DFT results

| Compound | System | Method | Remark | log10 of net reaction events per site per second at 150 °C, disregarding competing reactions | log10 of net reaction events per site per second at 250 °C, disregarding competing reactions | log10 of net reaction events per site per second at 350 °C, disregarding competing reactions |
|---|---|---|---|---|---|---|
| amorphous SiO2 with 4.1 OH per nm² | reaction O-[C4H12NSi]* + Ta(NMe2)5 → O-Ta(NMe2)4* + [C4H12NSi]NMe2 (Ta(NMe2)5 = pentakis(dimethylamido)tantalum) at a full inhibitor layer of bis(dimethylamino)dimethylsilane (bound by SiMe2(NMe2)2 + H* → SiC4H12N* + C2H7N; 2.1 per nm²), 1.45 nm² cell, gas at 10 Pa | transition-state theory on ωB97M-V//r2SCAN+rVV10 | not checked against measurements; a higher saddle may lie on the way; an unconfirmed saddle; one patch of a glass that a learned potential made; the slab has a lower form; with estimated vibrations | -34.9 | -29.4 | -25.6 |